First-principles data

Within HSE, NiAl2 (space group No. 225) is found to have a mean atomic volume of 14.9 Å^3/atom. In3Ga3P4As2 (space group No. 21) (1 + 1 superlattice) was studied in GGA-PBEsol, where its conduction-band effective mass equals 0.05 mₑ. Within SevenNet-l3i5 (machine-learned potential), Ba6SnGeO2 (space group No. 51) (2 + 2 superlattice) is found to have a bulk modulus B0 of 38 GPa. Hf3Zr3MnInBi (space group No. 174) (1 + 1 superlattice) was studied in LDA, where its near-Fermi-level density of states (DOS, window half-width ≈ 0.4 eV) equals 0.996 states/eV per atom. Within SG4, TaCo2 (space group Cmmm) is found to have a calculated bandgap energy of 0.00 eV. Within r²SCAN, Ti2Al2N (space group R-3m) is found to have a mass density of 3.784 g cm⁻³, an average distance from each atom to its closest neighbor of 2.293 angstrom, a lattice parameter a of 2.972 angstrom, a c-axis length of 28.17 angstrom and an Al–neighbour distance averaged over the 10 closest atoms of 2.884 angstrom. Hf2ZrN (space group Cmmm) was studied in HSE, where its calculated bandgap energy equals 0.00 eV. Within BLYP, Cu2ScAlO4 (space group No. 166) (1 + 1 superlattice) is found to have a mean atomic volume of 12.1 Å^3/atom. Within rev-vdW-DF2, SnBiTe3 (space group No. 11) is found to have an E_f of -0.21 eV per atom. Within PET-OMat-S (machine-learned potential), Mg4RhNi2Ag (space group No. 166) is found to have a mean atomic volume of 15.4 Å^3/atom. delafossite CuAlO2 (space group R-3m) was studied in HSE, where its calculated bandgap energy equals 3.49 eV. Mo3W3Ge2 (space group No. 148) (2 + 2 superlattice) was studied in GGA-PBEsol, where its E_f equals -0.05 eV per atom. beta-HgS (space group No. 216) was studied in r²SCAN, where its speed of sound (longitudinal, polycrystalline) equals 3.247 km/s, its transverse acoustic velocity vT in polycrystalline form equals 1.409 km/s and its Debye temperature from elastic constants equals 159.6 K. As measured, HgS (cinnabar, P3121) has a longitudinal speed of sound of 2.4 km/s and a transverse speed of sound of 1.27 km/s. As measured, HgS (phase not stated) has a Debye temperature of 152 K (calorimetric, extrapolated to 0 K). Ta4FeP (space group No. 124) was studied in HSE, where its calculated bandgap energy equals 0.00 eV. Pd2NiPtSi2 (space group P21/m) (2 + 2 superlattice) was studied in r2SCAN+rVV10, where its mean atomic volume equals 13.7 Å^3/atom. OsRuAl4 (space group No. 14) (2 + 2 superlattice) was studied in GGA-PBEsol, where its bulk modulus B0 equals 182 GPa. Within rev-vdW-DF2, a sheet of TaNbCSe2 is found to have an E_f of -0.80 eV per atom. Within GGA-PBEsol, Sr2Y2O4IBr (space group No. 99) (2 + 2 superlattice) is found to have an E_f of -2.93 eV per atom. Within EAM (force field), TiAg3 (space group No. 59) is found to have a Debye temperature from elastic constants of 247.1 K. Within MS2, Ir2SnPb (space group P-6m2) is found to have a near-Fermi-level density of states (DOS, window half-width ≈ 0.4 eV) of 0.468 states/eV per atom. HfZrCdC (space group C2/m) (2 + 2 superlattice) was studied in GGA-PBEsol, where its mean atomic volume equals 16.9 Å^3/atom. SnS2 (space group I-42d) was studied in HSE, where its E_f equals -0.36 eV per atom. When SnS2 (P-3m1) is measured, the formation enthalpy is -167 kJ/mol (298 K). Within r²SCAN, Al2SSe2 (space group No. 109) is found to have a mean atomic volume of 27.3 Å^3/atom. Sc2SnS (space group R-3m) was studied in RPA@r2SCAN (remark: doubtful: it includes the strain energy of another functional's geometry), where its E_f equals -1.33 eV per atom. TaNbAl6 (space group P4/mmm) (1 + 1 superlattice) was studied in GGA-PBEsol, where its E_f equals -0.38 eV per atom. Within r²SCAN, LaRuIrAsSi (space group P4mm) (2 + 2 superlattice) is found to have an E_f of -0.96 eV per atom. Within r2SCAN+D3(BJ), a two-dimensional crystal of LaFI2 (two layers, turned 180°, I over La) is found to have a binding energy per unit area between the two layers of 0.196 J m-2. Within WC, BaSrHgSn (space group P4/mmm) (1 + 1 superlattice) (remark: doubtful: it includes the strain energy of another functional's geometry) is found to have an E_f of -0.66 eV per atom. Within GW (G0W0 from HSE06), Nb2CoIrSi2 (space group P-4m2) (2 + 2 superlattice) is found to have a calculated bandgap energy of 0.83 eV. Within r2SCAN-L, Fe3Ni3C2 (space group P321) (1 + 1 superlattice) is found to have a magnetization M of 0.75 μ_B/atom. A two-dimensional crystal of MgSnSi2O6 (two layers, parallel, Sn over Mg) was studied in MS1 (remark: doubtful), where its electron affinity equals 0.68 eV. 2H-TaS2 was studied in HSE06+D3(BJ), where its calculated bandgap energy equals 0.00 eV.